Computed values

crystal, system, method, result
rock salt AlN with Sr on 4.17% of the cation sites and Hf on 4.17% of the cation sites, "stress-free, one quasi-random Al44Sr2Hf2N48 cell", r2SCAN+rVV10, ECN(Al) 5.8; average bond distance of Al to its bonded neighbors 2.037 Å; ECN(Hf) 6.0; average bond distance of Hf to its bonded neighbors 2.145 Å; ECN(Sr) 6.0; average bond distance of Sr to its bonded neighbors 2.310 Å
zinc blende AlN with Sr on 16.7% of the cation sites and Ge on 16.7% of the cation sites, "stress-free, one quasi-random Al32Sr8Ge8N48 cell", r2SCAN+rVV10, ECN(Al) 3.8; average bond distance of Al to its bonded neighbors 1.905 Å; ECN(Ge) 3.9; average bond distance of Ge to its bonded neighbors 1.896 Å; ECN(Sr) 4.0; average bond distance of Sr to its bonded neighbors 2.375 Å
antipolar orthorhombic (Pbca) Hf₀.₅Zr₀.₅O₂ co-doped with 12.5 cat.% Al and 6.25 cat.% Mo, "fully relaxed, single Hf₁₃Zr₁₃Al₄Mo₂O₆₄ SQS", r2SCAN+rVV10, ECN(Al) 5.2; average bond distance of Al to its bonded neighbors 1.955 Å; ECN(Hf) 6.8; average bond distance of Hf to its bonded neighbors 2.129 Å; ECN(Zr) 6.7; average bond distance of Zr to its bonded neighbors 2.138 Å
rock salt AlN with Ga on 12.5% of the cation sites and Y on 12.5% of the cation sites, "stress-free, one quasi-random Al36Ga6Y6N48 cell", r2SCAN+rVV10, ECN(Al) 5.7; average bond distance of Al to its bonded neighbors 2.051 Å; ECN(Y) 5.9; average bond distance of Y to its bonded neighbors 2.255 Å; ECN(Ga) 5.6; average bond distance of Ga to its bonded neighbors 2.098 Å